Computed values

Q: What does DFT-PBEsol give for a neutral vacancy on the silicon sublattice (V_Si) (site 3 of 6) in CSi5 (P-4m2) (48-atom simulation cell, C-rich chemical potentials) (remark: doubtful)?
A: The defect formation enthalpy ΔH_f is 1.96 eV.

Q: What does PET-OMat-S (machine-learned potential) give for a neutral vacancy on the selenium sublattice (V_Se) in SeSn4Te3 (Cmmm) (relative to the pure elements, supercell of 32 atoms)?
A: The defect formation enthalpy ΔH_f is 2.07 eV.

Q: What does r2SCAN+rVV10 give for a neutral oxygen self-interstitial (O_i) in double perovskite CoNbO6Sr2 (Fm-3m) (relative to the pure elements, supercell of 40 atoms)?
A: The defect formation enthalpy ΔH_f is 1.94 eV.

Task: estimate the DFT-PBEsol result for neutral aluminum on the tantalum site (Al_Ta) in AlCu2Ta (P4mm) (relative to the pure elements, supercell of 32 atoms).
Answer: defect formation enthalpy ΔH_f 0.06 eV

Task: estimate the DFT-r2SCAN result for a neutral vacancy on the aluminum sublattice (V_Al) (site 4 of 4) in Al4MoNbPt2 (Pmm2) (relative to the pure elements, supercell of 32 atoms).
Answer: defect formation enthalpy ΔH_f 1.87 eV

Task: estimate the DFT-r2SCAN result for a neutral Se vacancy in CsHSe (P-1) (36-atom cell, from the pure elements).
Answer: defect formation enthalpy ΔH_f 2.34 eV

Task: estimate the DFT (LDA) result for a neutral vacancy on the sulfur sublattice (V_S) (site 1 of 2) in Ge3PS4Y8 (R-3m) (relative to the pure elements, supercell of 32 atoms) (remark: doubtful: it includes the strain energy of another functional's geometry).
Answer: defect formation enthalpy ΔH_f 5.31 eV

Task: estimate the DFT-r2SCAN result for a neutral vacancy on the niobium sublattice (V_Nb) in Cl5NbRb2Se (I4mm) (relative to the pure elements, supercell of 36 atoms).
Answer: defect formation enthalpy ΔH_f 5.75 eV